Mo(110) with 0.5 ML O in threefold hollows, (2×1), band of the rock of NH2 bonded to two Mo (mixed with the twist of NH2 bonded to two Mo; the lower in wavenumber of 2 such; one mode per cell) at the reacting site after the step NH3 → NH2* + H* (NH3 dissociates at a bond to H), A_cell = 1.1 nm²
functional: r2SCAN+rVV10
remark: the product may have lower forms
contribution of the assigned motion to the band: 46 %